DFT results

Formula & Symmetry & Theory & Remark & Mixing enthalpy with respect to Pmn21 Ag₂HgSiTe₄ and Pmn21 Ag₂HgSiSe₄ [meV per atom] \\
\hline
HgAg₂SiTeSe₃ & Pmn2₁ & HSE06 hybrid DFT & doubtful: it includes the strain energy of another functional's geometry & 15.59 \\